Relaxed structures from a DFT study of interstitial O near the interface of monoclinic ZrO2(001) on amorphous SiO2

They can include metastable forms and reference structures, such as a clean host or a free molecule. Learned potentials proposed many of the starting structures, and made any amorphous part.

A periodic cell (O357Si78Zr100, charge -2), relaxed in HSE06:
535
Lattice="11.6852 11.6515 0 -11.4247 11.6515 0 0 0 26.6745" pbc="T T T"
O 0.555 4.125 0.092
O 2.89 8.713 0.131
O -3.532 8.89 0.115
O 8.028 8.908 0.132
O -8.053 11.428 0.11
O 3.487 11.423 0.107
O 0.684 15.781 0.101
O 3.03 20.371 0.138
O -0.941 1.849 0.155
O 1.172 6.817 0.229
O -0.815 13.505 0.152
O 1.329 18.468 0.25
O -5.177 15.839 0.341
O 6.375 15.84 0.359
O 0.594 9.393 0.526
O -8.614 13.959 0.539
O 2.929 13.955 0.546
O 0.732 21.044 0.549
O -1.817 5.357 0.557
O -3.902 11.939 0.631
O -1.683 17.011 0.562
Zr -5.783 11.49 0.658
Zr 5.76 11.495 0.699
O 7.648 11.932 0.666
O -6.09 7.096 0.827
O 5.461 7.095 0.843
Zr 3.537 6.834 1.041
Zr -1.467 9.082 1.005
Zr 3.675 18.485 1.024
Zr -1.333 20.738 1.022
Zr 0.816 2.256 1.282
Zr -3.713 4.525 1.291
Zr 0.938 13.912 1.284
Zr -3.585 16.175 1.281
Zr -2.224 12.448 1.438
Zr -6.634 14.871 1.414
Zr 4.921 14.878 1.441
Zr 9.331 12.452 1.451
Zr 0.143 5.644 1.619
Zr -9.111 10.192 1.6
Zr 2.436 10.194 1.586
Zr 0.276 17.297 1.635
Zr -4.688 8.064 1.7
Zr 6.875 8.054 1.705
O 3.681 4.926 1.796
O -10.197 11.984 1.828
O 1.346 11.984 1.818
O -3.026 14.368 1.847
O 3.807 16.586 1.803
O -5.634 9.831 1.909
O 5.927 9.821 1.915
O 8.528 14.369 1.857
O -0.816 7.426 2.046
O -0.679 19.079 2.059
O -1.354 10.794 2.431
O 10.205 10.796 2.446
O -5.919 13.123 2.37
O 5.644 13.131 2.403
O -3.756 6.229 2.493
O -3.622 17.876 2.494
O 0.917 3.829 2.58
O -8.24 8.452 2.621
O 3.316 8.465 2.611
O 1.048 15.476 2.591
O -2.855 8.74 2.745
O -0.622 1.763 2.794
O 1.758 6.335 2.814
O 8.707 8.739 2.759
O -7.658 11.047 2.836
O 3.908 11.064 2.809
O -0.5 13.415 2.79
O 1.875 17.981 2.845
O -5.055 15.698 2.858
O 6.501 15.701 2.876
O -7.865 14.529 3.245
O -1.135 5.177 3.26
O 1.258 9.834 3.293
O -3.231 12.222 3.304
O 8.339 12.23 3.326
O 3.698 14.538 3.268
O -1.001 16.829 3.272
O 1.392 21.481 3.308
O -5.613 7.664 3.531
O 5.953 7.672 3.536
Zr 2.666 4.663 3.738
Zr -11.191 11.669 3.718
Zr 0.358 11.67 3.709
Zr -4.204 13.98 3.732
Zr 7.35 13.979 3.75
Zr -1.972 7.046 3.757
Zr -6.664 9.444 3.803
Zr 4.896 9.449 3.787
Zr 2.792 16.318 3.757
Zr -1.833 18.701 3.77
Zr -7.414 12.731 4.048
Zr -2.808 10.405 4.128
Zr 8.755 10.405 4.142
Zr 4.14 12.729 4.062
Zr -0.597 3.402 4.202
Zr -5.178 5.757 4.215
Zr 1.796 8.02 4.165
Zr -0.469 15.05 4.208
Zr -5.038 17.405 4.206
Zr 1.93 19.672 4.183
O 2.091 12.452 4.449
O 4.379 5.45 4.493
O -4.827 10.114 4.503
O 6.733 10.136 4.494
O -9.461 12.435 4.46
O 4.505 17.091 4.52
O -2.61 3.068 4.556
O -0.223 7.62 4.605
O -2.479 14.709 4.555
O -0.085 19.271 4.624
O -5.524 13.01 5.043
O 1.313 3.691 5.13
O -0.933 10.671 5.074
O 10.637 10.668 5.095
O 6.034 13.005 5.071
O 1.446 15.34 5.145
O -3.276 6.003 5.152
O -7.881 8.341 5.21
O 3.669 8.349 5.186
O -3.136 17.657 5.155
O -0.281 1.492 5.403
O 2.108 6.139 5.43
O -2.5 8.463 5.411
O -7.105 10.815 5.408
O 4.444 10.825 5.379
O -0.16 13.144 5.393
O -4.734 15.48 5.408
O 6.815 15.47 5.435
O -2.36 20.12 5.424
O 2.24 17.787 5.458
O 1.376 9.074 5.934
O -3.205 11.426 5.947
O -7.806 13.748 5.892
O 3.755 13.734 5.935
O -0.973 4.452 5.986
O 8.364 11.425 5.964
O -0.84 16.091 6.001
O 1.516 20.722 5.967
O -5.547 6.667 6.092
O 6.015 6.667 6.08
Zr 1.627 1.755 6.347
Zr 6.353 11.068 6.34
Zr 1.743 13.409 6.346
Zr -2.996 4.098 6.404
Zr 3.971 6.425 6.412
Zr -0.605 8.7 6.397
Zr -5.203 11.045 6.357
Zr -2.872 15.744 6.407
Zr 4.099 18.072 6.442
Zr -0.466 20.348 6.419
Zr -6.067 14.441 6.718
Zr 0.786 5.116 6.822
Zr -3.79 7.424 6.84
Zr -8.409 9.744 6.815
Zr 3.136 9.751 6.778
Zr -1.455 12.092 6.763
Zr 10.129 12.079 6.773
Zr 5.491 14.437 6.756
Zr 0.915 16.768 6.839
Zr -3.654 19.072 6.838
O 4.407 4.589 7.135
O 6.8 9.222 7.127
O -9.344 11.565 7.12
O 2.171 11.555 7.081
O -4.753 9.214 7.162
O -2.363 13.93 7.2
O 9.21 13.927 7.191
O 4.541 16.233 7.179
O -0.123 6.932 7.28
O 0.009 18.575 7.297
O 1.646 3.402 7.726
O -0.603 10.387 7.673
O -5.188 12.73 7.665
O 6.382 12.73 7.694
O -0.454 22.026 7.704
O -2.923 5.722 7.808
O -7.524 8.035 7.823
O 4.03 8.05 7.784
O 1.78 15.05 7.75
O -2.786 17.367 7.816
O 0.135 1.289 8.031
O -6.703 10.586 8.007
O 4.846 10.616 7.961
O 0.244 12.946 8.008
O -4.345 15.309 8.01
O 7.231 15.306 8.034
O 2.488 5.969 8.056
O -2.108 8.264 8.078
O 2.615 17.618 8.09
O -1.963 19.915 8.099
O 2.004 9.39 8.514
O -7.158 14.115 8.477
O -0.321 4.755 8.647
O -2.564 11.746 8.555
O 9.03 11.75 8.567
O 4.432 14.113 8.567
O 2.16 21.039 8.573
O -4.838 7.106 8.726
O 6.737 7.135 8.704
O -0.186 16.407 8.672
Zr 1.096 11.21 8.936
Zr 3.375 4.272 9.006
Zr -5.831 8.894 9.04
Zr 5.745 8.914 8.98
Zr -10.409 11.238 8.987
Zr -3.484 13.565 8.978
Zr 8.128 13.558 8.961
Zr 3.475 15.903 9.023
Zr -1.226 6.585 9.126
Zr -1.094 18.236 9.15
Zr -6.696 12.302 9.298
Zr 4.877 12.272 9.321
Zr 0.176 2.94 9.43
Zr -2.125 9.939 9.408
Zr 9.494 9.941 9.425
Zr 0.257 14.578 9.431
Zr -4.394 5.267 9.476
Zr 2.52 7.64 9.474
Zr -4.25 16.923 9.477
Zr 2.659 19.291 9.531
O 2.864 11.906 9.699
O -4.106 9.605 9.804
O 7.489 9.636 9.768
O -8.674 11.872 9.769
O -6.277 16.672 9.824
O -1.828 2.44 9.946
O -1.728 14.076 9.948
O 5.279 16.584 9.883
O 0.553 7.155 9.965
O 0.684 18.816 9.998
O -0.235 10.23 10.232
O 2.015 3.304 10.306
O -4.848 12.543 10.277
O 6.779 12.525 10.291
O 2.138 14.86 10.338
O -0.047 21.913 10.277
O -2.53 5.427 10.441
O -7.093 7.804 10.448
O 4.445 7.899 10.387
O 5.226 10.352 10.548
O -4.024 15.029 10.544
O -2.382 17.113 10.462
O 2.887 5.722 10.649
O 0.603 12.642 10.618
O 7.54 14.983 10.575
O 0.542 1.044 10.683
O -6.349 10.3 10.662
O 3.006 17.273 10.678
O -1.753 7.963 10.766
O -1.61 19.661 10.8
O -7.146 13.449 10.918
O 2.122 8.951 11.11
O 4.488 13.299 11.091
O -2.53 11.034 11.189
O 9.085 11.05 11.208
O 2.283 20.54 11.209
O -0.234 3.942 11.284
O -0.115 15.531 11.3
O -4.644 17.914 11.508
Zr -2.26 3.677 11.629
Zr 4.767 6.04 11.644
O -4.798 6.177 11.553
Zr 2.468 12.87 11.57
Zr 0.107 8.35 11.748
Zr -4.453 10.537 11.731
Zr 7.154 10.554 11.659
Zr -8.981 12.906 11.67
Zr -2.203 15.279 11.661
Zr 4.891 17.599 11.669
Zr 6.319 13.868 11.833
Zr 0.293 19.959 11.813
Zr 3.878 9.572 11.894
Zr 10.899 11.633 11.945
Zr -0.748 11.652 11.906
Zr -5.379 13.899 11.888
Zr 1.554 4.711 12.025
Zr -7.632 9.526 12.063
Zr 1.664 16.255 12.06
O -3.869 8.827 12.435
O 7.605 8.849 12.416
O -8.386 11.249 12.427
O 3.034 11.243 12.367
O -6.37 15.79 12.414
Zr -2.92 18.759 12.416
Zr -3.078 7.08 12.476
O 5.207 15.543 12.52
O 1.47 7.009 12.621
O 1.631 18.496 12.621
O -0.468 9.928 12.738
O 2.55 3.092 12.847
O -0.326 21.551 12.789
O -4.265 12.312 12.862
O 7.401 12.335 12.929
O -1.801 13.252 12.894
O 9.874 13.261 12.939
O 2.707 14.549 12.88
O 4.022 7.825 13.013
O -3.766 14.717 13.042
O 4.166 19.288 13.049
O -2.108 4.966 13.15
O 5.484 10.641 13.114
O 7.843 14.724 13.078
O -2.032 16.631 13.143
O -10.61 12.169 13.249
O -0.824 18.726 13.209
O 3.292 5.504 13.289
O -1.01 7.127 13.251
O -6.008 10.301 13.331
O 0.787 12.271 13.255
O -6.673 13.59 13.342
O 3.437 16.964 13.315
Si -7.378 15.028 13.521
Si 2.739 6.989 13.615
O 4.97 13.312 13.611
Si 4.157 14.832 13.565
Si 2.886 18.46 13.638
O 0.49 4.876 13.664
Si -3.24 13.308 13.689
Si 8.449 13.354 13.705
O 0.571 16.416 13.677
Si -0.874 5.632 13.983
Si -0.77 17.241 13.974
Si 5.175 11.762 14.238
O 1.864 21.258 14.228
O 1.601 9.886 14.322
O -3.481 6.917 14.438
O -3.213 18.719 14.412
Si -10.41 11.166 14.493
Si 0.786 11.322 14.553
Si -5.917 10.845 14.895
O 3.878 11.323 15.046
O 2.356 7.483 15.107
O -0.706 10.999 15.136
O 4.078 15.17 15.101
O -7.361 15.416 15.051
O 2.463 18.886 15.138
O -3.449 13.235 15.262
O 8.337 13.323 15.331
O -0.165 22.648 15.275
O 6.264 11.893 15.412
O -6.284 12.36 15.429
O -4.451 10.951 15.525
O -9.276 11.715 15.516
O -1.037 5.396 15.58
O -2.343 8.921 15.643
Si 1.704 8.88 15.604
O 9.118 9.246 15.607
O -7.122 10.008 15.647
O -0.927 17.05 15.578
Si 1.739 20.276 15.553
O 1.568 11.977 15.839
Si -3.044 19.44 15.829
O 0.162 20.128 15.843
Si -3.264 7.609 15.87
Si -1.078 9.761 16.123
Si -4.797 12.699 16.148
Si -0.84 21.395 16.067
O 0.209 8.751 16.164
Si 2.927 11.235 16.327
Si 7.024 13.007 16.28
Si -8.347 10.722 16.432
O -4.696 7.93 16.525
O 6.931 7.96 16.501
O 6.136 14.358 16.528
Si -6.775 15.052 16.516
O -5.365 14.308 16.553
Si 4.746 15.214 16.552
O 2.646 9.668 16.671
O 2.4 21.067 16.795
O 4.898 16.782 16.881
O -2.22 18.649 17.013
O 4.715 4.911 17.142
Si -1.248 5.788 17.132
O -2.556 6.722 17.061
Si -1.053 17.538 17.108
O -7.981 14.243 17.268
O 3.641 14.605 17.549
O 4.665 7.586 17.611
O -1.298 10.337 17.598
O 3.553 11.969 17.607
O 0.343 18.19 17.612
O -0.943 21.83 17.606
O 0.069 6.563 17.656
O -7.985 11.566 17.75
O -4.466 12.297 17.729
O 7.337 12.344 17.718
O -6.911 7.646 17.79
Si 6.11 8.309 17.828
Si -5.405 8.268 17.918
O 6.246 9.916 17.963
Si 4.174 6.089 18.069
Si 4.355 17.757 18.06
O 2.573 6.093 18.23
O -5.265 9.824 18.192
O -1.439 4.591 18.251
Si -8.353 13.062 18.274
O -1.331 16.379 18.252
O 2.778 17.648 18.311
Si 3.216 13.328 18.419
O -9.939 13.087 18.626
Si 7.05 11.091 18.735
Si -4.556 11.132 18.82
O 1.648 13.348 18.765
Si 1.13 6.411 18.856
Si 1.323 18.026 18.877
Si 10.14 10.579 19.116
Si -1.475 10.697 19.143
O -4.787 7.536 19.243
O 6.645 7.734 19.262
O 8.52 10.661 19.301
O -3.06 10.841 19.439
O 5.137 17.221 19.369
O 4.848 5.815 19.512
O -0.623 12.036 19.455
O 10.862 11.98 19.458
O -7.487 13.289 19.616
Si -0.747 4.313 19.72
O 1.189 7.774 19.706
O 4.158 13.362 19.716
Si -0.673 16.038 19.724
O 1.381 19.383 19.731
Si 0.38 1.353 19.802
O 0.598 5.214 19.808
O 0.723 16.857 19.819
O -0.342 2.78 19.943
O 6.037 11.476 19.939
Si 0.492 13.112 19.88
O -0.321 14.494 20.016
Si -5.349 6.324 20.131
O -0.79 9.528 20.052
O -5.554 11.473 20.057
O -0.626 21.107 20.088
Si 6.118 6.521 20.188
O -4.137 5.31 20.405
O -4.075 17.161 20.394
O -9.734 10.127 20.533
O 1.786 10.175 20.5
Si 0.652 9.003 20.573
Si 0.83 20.603 20.604
Si 4.976 12.409 20.719
Si -6.648 12.45 20.7
O -1.65 16.481 20.941
O -1.713 4.699 20.972
O -10.291 12.567 21.19
O 1.286 12.617 21.233
O 3.8 11.605 21.541
O -5.745 13.497 21.526
Si -3.165 4.903 21.622
O -6.002 6.777 21.557
Si -9.368 11.289 21.617
Si 2.192 11.302 21.604
O -7.784 11.655 21.591
O 5.94 13.342 21.608
Si -3.106 16.668 21.584
O 5.555 6.952 21.66
O 0.52 8.574 22.137
O 5.411 15.837 22.13
O -6.183 15.979 22.122
O -3.701 15.251 22.164
O 0.679 20.18 22.167
O 7.923 15.158 22.253
Si -5.221 14.712 22.411
Si 6.404 14.607 22.472
Si 5.09 5.822 22.724
O -3.182 6.116 22.732
Si 5.242 17.353 22.68
O -3.09 17.83 22.745
O -9.836 10.684 23.075
O 1.749 10.684 23.06
O 3.752 17.499 23.229
O 3.596 5.942 23.269
Si 0.772 9.427 23.485
Si 0.893 21.066 23.5
O -5.374 14.147 23.933
O -5.464 5.886 23.953
Si -4.044 6.62 24.033
O 6.213 14.091 24.002
O -5.357 17.59 24.008
O -0.639 9.94 24.057
Si -3.93 18.312 24.062
O -0.533 21.561 24.057
O -4.28 8.199 24.289
O 7.265 8.239 24.317
O -1.206 12.372 24.447
O 10.371 12.357 24.447
O -0.197 3 24.524
O 1.741 4.705 24.452
O -0.072 14.662 24.527
O 1.882 16.347 24.468
O -3.152 10.467 24.562
O 8.394 10.501 24.584
Si 3.245 5.214 24.68
O 1.363 8.5 24.672
O -7.883 13.114 24.674
O 3.681 13.108 24.69
Si 3.393 16.845 24.676
O 1.49 20.154 24.695
O -0.723 5.53 24.85
Si -1.639 10.868 24.894
Si 9.92 10.863 24.902
O -0.582 17.194 24.86
Si -6.6 14.107 24.964
Si 4.964 14.09 25.003
O -7.247 15.578 25.022
O 4.328 15.565 25.043
Si 0.361 4.383 25.159
Si 0.495 16.04 25.167
Si -0.343 1.623 25.312
Si -4.158 9.451 25.339
Si -0.222 13.281 25.308
O -3.286 6.056 25.351
Si 7.392 9.484 25.367
O -3.152 17.734 25.363
O 1.276 12.724 25.747
O -5.489 10.249 25.763
O 6.058 10.275 25.79
O -10.271 12.722 25.762
O 3.605 17.886 25.837
O 3.455 6.223 25.867
Si -1.759 6.253 25.855
Si -1.622 17.914 25.864
O -1.324 7.767 26.09
Si -8.635 12.756 26.068
Si 2.907 12.754 26.073
O -1.18 19.424 26.11
Si 1.395 8.299 26.274
Si 1.53 19.953 26.293
O -6.157 13.509 26.421
O 10.061 10.849 26.52
O -1.504 10.851 26.512
O 5.389 13.503 26.467
